Computed values

ThNi2In [Fm-3m] by r2SCAN → volume 18.5 Å³ per atom
La3Ni6Si2 [Im-3m] by r2SCAN → volume 16.5 Å³ per atom
SiTe [R3m] by optB86b-vdW → volume 25.1 Å³ per atom
Sr7PbCu8O16 [I4/mmm] by r2SCAN+U → volume 13.3 Å³ per atom
Nb18Ga11Bi [C2] by r2SCAN → volume 17.1 Å³ per atom
Pd4Sb3Te5 [R3] by r2SCAN+rVV10 → volume 23.9 Å³ per atom
TaNb15B16 [Cmm2] by r2SCAN → volume 11.4 Å³ per atom
Rb2Hg3Br8 [Cm] by r2SCAN+rVV10 → volume 35.1 Å³ per atom
TaNb2B4 [Immm] by r2SCAN → volume 10.4 Å³ per atom
Co15B16As [Cm] by r2SCAN → volume 7.8 Å³ per atom
CuSbAs2 [P21/c] by r2SCAN → volume 24.2 Å³ per atom
Sr2PH [R-3m] by r2SCAN+rVV10 → volume 26.0 Å³ per atom